Calculated properties

Calculations on ordered In₀.₄Al₀.₆N (space group I-4m2) with HSE06 yield a calculated band gap of 2.6 eV.